First-principles data

- Rb2PtTe2 (space group Immm), at 300 K: r²SCAN+rVV10 frequency below which heat is carried (50%) 30 cm-1, frequency below which heat is carried (90%) 71 cm-1
- praseodymium yttrium sulfide PrY₃S₆ (space group P2₁/m), at 300 K: DFT-r2SCAN frequency below which heat is carried (50%) 50 cm-1, frequency below which heat is carried (90%) 123 cm-1
- aluminum vanadium molybdenum oxide AlVMoO₇ (space group Pnma), at 300 K: DFT-r2SCAN frequency below which heat is carried (50%) 85 cm-1, frequency below which heat is carried (90%) 337 cm-1
- lithium holmium tungsten oxide LiHoW₂O₈ (space group P2/c), at 300 K: DFT-r2SCAN frequency below which heat is carried (50%) 67 cm-1, frequency below which heat is carried (90%) 490 cm-1
- Bi₂TeO₆ (space group P2₁/c), at 600 K: DFT-r2SCAN frequency below which heat is carried (50%) 36 cm-1, frequency below which heat is carried (90%) 194 cm-1
- Bi₂Te₂S (space group R3m), at 300 K: r²SCAN+rVV10 frequency below which heat is carried (50%) 27 cm-1, frequency below which heat is carried (90%) 77 cm-1
- BaHf₄P₆O₂₄ (space group R3̄), at 300 K: DFT-r2SCAN frequency below which heat is carried (50%) 55 cm-1, frequency below which heat is carried (90%) 212 cm-1
- Hf₃O₃N₂ (space group Cmcm), at 600 K: DFT-r2SCAN frequency below which heat is carried (50%) 59 cm-1, frequency below which heat is carried (90%) 185 cm-1